First-principles data

Within DFT-r2SCAN, SrBe2(PO4)2 in P21/c is found to have an average Bader volume of Sr of 17.3 Å^3, an average Bader volume of Be of 1.4 Å^3, an average Bader volume of P of 2.7 Å^3 and an average Bader volume of O of 15.7 Å^3. A15 SnTa3 was studied in DFT-r2SCAN, where its average Bader volume of Ta equals 17.6 Å^3 and its average Bader volume of Sn equals 21.2 Å^3. CuLi6B4O10 in P-1, #2 was studied in r2SCAN+U, where its average Bader volume of Li equals 3.0 Å^3, its average Bader volume of Cu equals 10.3 Å^3, its average Bader volume of B equals 1.6 Å^3 and its average Bader volume of O equals 16.3 Å^3. CrWMoO6 in P-31c was studied in r2SCAN+U, where its average Bader volume of Cr equals 7.6 Å^3, its average Bader volume of W equals 8.5 Å^3, its average Bader volume of Mo equals 12.5 Å^3 and its average Bader volume of O equals 11.9 Å^3. K2HgSnI6 in R3 was studied in r2SCAN+rVV10, where its average Bader volume of K equals 23.4 Å^3, its average Bader volume of Hg equals 29.4 Å^3, its average Bader volume of Sn equals 26.7 Å^3 and its average Bader volume of I equals 54.5 Å^3. Within r2SCAN+rVV10, C4H11N9O8 in P-1, #2 is found to have an average Bader volume of C of 5.8 Å^3, an average Bader volume of H of 1.8 Å^3, an average Bader volume of O of 17.2 Å^3 and an average Bader volume of N of 12.0 Å^3. Zr4CuS8 in F-43m, #216 was studied in DFT-r2SCAN, where its average Bader volume of Cu equals 14.3 Å^3, its average Bader volume of Zr equals 12.6 Å^3 and its average Bader volume of S equals 27.3 Å^3. RhMnS4 in P21/c, #14 was studied in DFT-r2SCAN, where its average Bader volume of Mn equals 9.2 Å^3, its average Bader volume of Rh equals 13.8 Å^3 and its average Bader volume of S equals 15.6 Å^3. Within DFT-r2SCAN, TaTi3 in Imm2, #44 is found to have an average Bader volume of Ti of 14.5 Å^3 and an average Bader volume of Ta of 26.9 Å^3. Within r2SCAN+U, MnSO4·H2O in C2/c, #15 is found to have an average Bader volume of Mn of 10.1 Å^3, an average Bader volume of H of 1.7 Å^3, an average Bader volume of S of 3.5 Å^3 and an average Bader volume of O of 15.9 Å^3. FeSb3P4O16 in Pm, #6 was studied in r2SCAN+U, where its average Bader volume of Fe equals 9.0 Å^3, its average Bader volume of Sb equals 17.5 Å^3, its average Bader volume of P equals 2.8 Å^3 and its average Bader volume of O equals 15.5 Å^3. Within DFT-r2SCAN, ordered TiIn0.75Al0.25 in P4/mmm, #123 is found to have an average Bader volume of Ti of 13.8 Å^3, an average Bader volume of In of 24.0 Å^3 and an average Bader volume of Al of 19.7 Å^3. Within DFT-r2SCAN, PdCrO4 in Cmcm is found to have an average Bader volume of Pd of 13.4 Å^3, an average Bader volume of Cr of 7.5 Å^3 and an average Bader volume of O of 14.2 Å^3. MgTa2Pd9 in P4/mmm was studied in DFT-r2SCAN, where its average Bader volume of Mg equals 5.6 Å^3, its average Bader volume of Ta equals 12.9 Å^3 and its average Bader volume of Pd equals 16.8 Å^3. MoFeO4 in P21/c, #14 was studied in r2SCAN+U, where its average Bader volume of Fe equals 9.8 Å^3, its average Bader volume of Mo equals 10.9 Å^3 and its average Bader volume of O equals 15.1 Å^3. USrCl6 in R-3, #148 was studied in r2SCAN+U, where its average Bader volume of Sr equals 19.4 Å^3, its average Bader volume of U equals 19.1 Å^3 and its average Bader volume of Cl equals 35.3 Å^3. Ba3CeAl2O8 in P-3m1 was studied in DFT-r2SCAN, where its average Bader volume of Ba equals 24.3 Å^3, its average Bader volume of Ce equals 14.9 Å^3, its average Bader volume of Al equals 3.6 Å^3 and its average Bader volume of O equals 16.4 Å^3. Within r2SCAN+rVV10, C9H4BrNS3 in C2/c is found to have an average Bader volume of C of 10.8 Å^3, an average Bader volume of H of 6.3 Å^3, an average Bader volume of N of 22.9 Å^3, an average Bader volume of S of 25.0 Å^3 and an average Bader volume of Br of 33.3 Å^3. Within DFT-r2SCAN, Ga2ZnCuSr in I-4m2, #119 is found to have an average Bader volume of Sr of 18.8 Å^3, an average Bader volume of Cu of 18.0 Å^3, an average Bader volume of Zn of 18.0 Å^3 and an average Bader volume of Ga of 21.4 Å^3. Within r2SCAN+rVV10, C15H14O5 in P-1, #2 is found to have an average Bader volume of C of 9.6 Å^3, an average Bader volume of H of 6.1 Å^3 and an average Bader volume of O of 15.2 Å^3. Within r2SCAN+U, Ag4NiF7 in P-1 is found to have an average Bader volume of Ag of 17.1 Å^3, an average Bader volume of Ni of 8.2 Å^3 and an average Bader volume of F of 12.0 Å^3. Within r2SCAN+rVV10, La6CAs2 in P21/c, #14 is found to have an average Bader volume of La of 29.3 Å^3, an average Bader volume of C of 17.4 Å^3 and an average Bader volume of As of 33.0 Å^3. Within r2SCAN+rVV10, C18H34Ge4S2 in P-1, #2 is found to have an average Bader volume of Ge of 15.3 Å^3, an average Bader volume of C of 12.7 Å^3, an average Bader volume of H of 7.6 Å^3 and an average Bader volume of S of 27.6 Å^3. MnHf6P2 in P-62m, #189 was studied in DFT-r2SCAN, where its average Bader volume of Hf equals 16.4 Å^3, its average Bader volume of Mn equals 19.7 Å^3 and its average Bader volume of P equals 22.7 Å^3.